Calculated properties

Within ωB97M-V//ωB97X-D3(BJ), the gas-phase dissociative ionization e⁻ + AsCl2(NHtBu) → AsCl2⁺ + NHtBu + 2 e⁻ (remark: not checked against measurements) is found to have a thermodynamic threshold (T = 0 K) of 11.42 eV. Within r2SCAN-D4//ωB97X-D3(BJ), the gas-phase dissociative electron attachment e⁻ + BH2(SiMe3) → BH(SiMe3) + H⁻ (remark: not checked against measurements) is found to have a thermodynamic threshold (T = 0 K) of 3.40 eV. dissociative electron ionisation of an isolated BH(OH) molecule giving neutral B(OH), H⁺ and 2 outgoing electrons was studied in CCSD(T)//ωB97X-D3(BJ) (remark: not checked against measurements), where its thermodynamic threshold (T = 0 K) equals 15.86 eV. Within CCSD(T)//ωB97X-D3(BJ), the Cl-loss channel forming SiHClBr⁻ in DEA to gaseous SiHCl2Br (remark: not checked against measurements) is found to have a thermodynamic threshold (T = 0 K) of 2.20 eV.